Calculated properties

Within DFT-PBEsol, PdPt2Ge4 [P2/m] is found to have a mean distance from Pt to its 8 nearest neighbours of 2.617 Å and a mean distance from Pd to its 8 nearest neighbours of 2.603 Å.